Calculated properties

Compound; Case; Theory; Remark; Energy above the lowest structure found for this film [meV per cation]
polar o-phase (Pca21) ZrO2 (011) film with 8 layers of metal ions and vacuum on both sides; polar axis ∥ c, 1×2 cell (76 Å²), F⁻ added on the (+) face and O→F substitution on the (−) face, 1 each per cell; r2SCAN+rVV10; "not checked against measurements; includes the effect of the field from its faces' net charge; it may have no barrier to the lower form; only metastable"; 1